Computed values

According to r²SCAN, the (0001) surface of MgMn2F6 (space group R-3) (20.3 Å film) has a magnetic moment per atom of 1.1 μ_B/atom.